LDA run on VCr3B2 [Fmm2, orthorhombic], +0.8% uniaxial strain along [001] finished: density of states within about 0.2 eV of the Fermi level = 0.823 states/eV per atom, energy relative to the unstrained cell = 0.845 meV/atom, uniaxial stress, positive in tension = 3.642 GPa
r²SCAN run on Sc3HfZn4 [P4/mmm, tetragonal] finished: density of states within about 0.2 eV of the Fermi level = 0.752 states/eV per atom